Calculated properties

Within HSE06, Tl2Pd3S4 (thallium palladium sulfide) (Fddd) is found to have a calculated band gap of 1.45 eV. Within r2SCAN, LiSmO2 (lithium samarium oxide) (Pnma) (remark: 4f levels left out) is found to have a calculated band gap of 3.11 eV. MgIn2Te2I2 (P3m1) was studied in HSE06, where its calculated band gap equals 2.06 eV. Within HSE06, calcium carbonate (P4_1) is found to have a calculated band gap of 6.68 eV.